Formula	Space group	System	measured	Functional	Remark	Result
Ge5 Si1(010) surface	P21/m, monoclinic	4.0 Å film, hydrogen-capped	-	GGA-PBEsol	-	ionization potential 4.89 eV
LaSc2Rh9	C2/m	(100) surface, 8.4 Å film	-	GGA-PBEsol	-	vacuum work function 4.46 eV
Zr6RuPt2Si6	Immm	-	-	r2SCAN meta-GGA	-	theoretical density 7.926 g/cm^3; average nearest-neighbor distance ⟨dNN⟩ 2.555 Å; a-axis length 5.346 Å; lattice parameter b 8.278 Å; c-axis lattice parameter 11.43 Å; mean interatomic distance between ruthenium and its 4 nearest neighbouring atoms 2.396 Å
C1 Sc1 Se1 Y1	P-3m1, trigonal	substitutional As on the C site (next to 6 Sc), 1 in 8	-	HSE06 hybrid DFT	-	DOS within ~0.4 eV of EF 0.131 states/eV per atom
Ti2NiAu	P4mm	(110) surface, 6.7 Å film	-	BEEF-vdW	doubtful: it includes the strain energy of another functional's geometry	surface energy σ 1.61 J/m2
Mn1 Ti2 V2(110) surface	I4/mmm, tetragonal	6.4 Å film	-	r2SCAN+rVV10	doubtful	vacuum work function 4.57 eV
Pt3 Si2 Sr1	P63/mmc, hexagonal	neutral antisite Si on the Pt sublattice (12-fold site), 36-atom cell	-	r2SCAN meta-GGA	doubtful	DOS within ~0.4 eV of EF 0.351 states/eV per atom
Al1 Ti5 Zn4	P4/mmm, tetragonal	-	-	HISS	doubtful	maximum local spin moment 0.913 Bohr magnetons
HfSn2S2Se4	C2/m	-	-	HSE06+D3	-	theoretical Eg (direct) 1.480 eV
ScSi2TaO8	I-4	Al substituting for Sc, 1 in 4	-	DSH	-	theoretical widest band gap in the vicinity of the Fermi level 6.485 eV; theoretical electronic gap between occupied and empty levels 6.485 eV
Si (elemental silicon)	C2/m, monoclinic	(010) surface, 7.7 Å film, hydrogen-capped	bulk Si (diamond, Fd-3m): smallest direct gap 3.4 eV (approximate)	HSE06 hybrid DFT	-	theoretical Eg (direct) 2.977 eV; excess energy per unit surface area vs. the bulk and free H2 molecules 0.105 J/m2
Cu1 Rh5(110) surface	P4/mmm, tetragonal	5.7 Å film	-	DFT-LDA	-	vacuum work function 5.31 eV